Calculated properties

At the HSE06 level, an O vacancy with added F near the SiO2/Si(001) interface (model 3) (0.4 Å into the amorphous SiO2 from interface 1) (remark: one site in one model; shallow levels aren't counted; the passivant doesn't stay bonded at the defect; its rebonding leaves an atom further out short of a bond; its depth differs with its charge) shows a most stable defect charge state with the Fermi energy at the top of the silicon valence band of 1 e and a q(E_F = E_C), Si of -1 e.

At the HISS level, N-for-Si substitution near the Si4O5N2/Si(001) interface (7.3 Å into the Si from interface 1) (remark: one site in one model; shallow levels aren't counted) shows a most stable defect charge state with the Fermi energy at the top of the silicon valence band of 1 e and a q(E_F = E_C), Si of -1 e.

At the HISS level, the (V_O + F) complex near the interface of a HfO2/SiO2 stack on a Si(001) substrate (0.1 Å into the amorphous SiO2 from interface 1, the upper (001) face of Si against SiO2) (remark: one site in one model; shallow levels aren't counted) shows a most stable defect charge state with the Fermi energy at the top of the silicon valence band of 1 e and a q(E_F = E_C), Si of -1 e.